Computed values

Within DFT-PBEsol, the indium impurity atom on the (0001) facet of elemental ruthenium (Ru) (P6$_{3}$/mmc, hexagonal) (unreconstructed, with the A step (close-packed, with a square microfacet), on the vicinal (01-19) surface with terraces 10.5 Å wide on average, between A and B steps in turn, one In per 8.1 Å of step, with In in place of a step-edge Ru atom) is found to have a z − z(unrelaxed step edge) of 0.28 angstrom, a Δx from the unrelaxed step edge (+x towards the lower terrace) of 0.08 angstrom and a d$_{min}$(In-Ru) of 2.78 angstrom.
Within DFT-PBEsol, adsorbed atomic N on the (100) surface of Cu (Fm-3m) (unreconstructed, with the step along [011], on the vicinal (9 -1 1) surface with terraces 11.4 Å wide, one N per 7.6 Å of step, with N at the step, bonded to 2 Cu of the terrace, 2 Cu of the step's foot and 1 Cu beneath the surface) is found to have a z − z(unrelaxed step edge) of -1.38 angstrom, a Δx from the unrelaxed step edge (+x towards the lower terrace) of 2.62 angstrom and a d$_{min}$(N-Cu) of 1.87 angstrom.
Within DFT-PBEsol, the cobalt impurity atom on the (110) facet of molybdenum (Mo) (Im-3m, cubic) (unreconstructed, with the step along [1-11], on the vicinal (5 4 -1) surface with terraces 11.5 Å wide, one Co per 8.1 Å of step, with Co attached to the step as an adatom) is found to have a z − z(unrelaxed step edge) of -0.48 angstrom, a Δx from the unrelaxed step edge (+x towards the lower terrace) of 2.32 angstrom and a d$_{min}$(Co-Mo) of 2.28 angstrom.
Adsorbed atomic H on the (111) surface of Pt (Fm-3m) (unreconstructed, with the B step (close-packed, with a triangular microfacet), on the vicinal (332) surface with terraces 12.8 Å wide, one H per 8.3 Å of step, with H at the step, bonded to 1 Pt of the step's edge) was studied in DFT-PBEsol, where its z − z(unrelaxed step edge) equals 1.39 angstrom, its Δx from the unrelaxed step edge (+x towards the lower terrace) equals 0.45 angstrom and its d$_{min}$(H-Pt) equals 1.57 angstrom.
The solute Cd on the (100) surface of Ni (Fm-3m) (unreconstructed, with the step along [011], on the vicinal (9 -1 1) surface with terraces 11.0 Å wide, one Cd per 7.3 Å of step, with Cd attached to the step as an adatom) was studied in DFT-PBEsol, where its z − z(unrelaxed step edge) equals 0.26 angstrom, its Δx from the unrelaxed step edge (+x towards the lower terrace) equals 2.50 angstrom and its d$_{min}$(Cd-Ni) equals 2.61 angstrom.
Within DFT-PBEsol, the O adatom on the (111) surface of elemental rhodium (Rh) (Fm-3m, cubic) (unreconstructed, with the B step (close-packed, with a triangular microfacet), on the vicinal (332) surface with terraces 12.3 Å wide, one O per 8.0 Å of step, with O at the step, in an hcp hollow, bonded to 2 Rh of the terrace and 1 Rh of the step's edge) is found to have a z − z(unrelaxed step edge) of 1.21 angstrom, a Δx from the unrelaxed step edge (+x towards the lower terrace) of -1.59 angstrom and a d$_{min}$(O-Rh) of 1.98 angstrom.
Within DFT-PBEsol, the Cl adatom on the (111) surface of metallic silver (Ag) (Fm-3m, cubic) (unreconstructed, with the B step (close-packed, with a triangular microfacet), on the vicinal (332) surface with terraces 13.2 Å wide, one Cl per 8.6 Å of step, with Cl at the step, bonded to 1 Ag of the step's edge) is found to have a z − z(unrelaxed step edge) of 1.89 angstrom, a Δx from the unrelaxed step edge (+x towards the lower terrace) of 1.08 angstrom and a d$_{min}$(Cl-Ag) of 2.32 angstrom.
Within DFT-PBEsol, the solute In on the (111) surface of Pd (Fm-3m) (unreconstructed, with the A step (close-packed, with a square microfacet), on the vicinal (557) surface with terraces 13.4 Å wide, one In per 8.2 Å of step, with In in place of a top-layer Pd atom at the step's foot) is found to have a z − z(unrelaxed step edge) of -1.98 angstrom, a Δx from the unrelaxed step edge (+x towards the lower terrace) of 1.65 angstrom and a d$_{min}$(In-Pd) of 2.69 angstrom.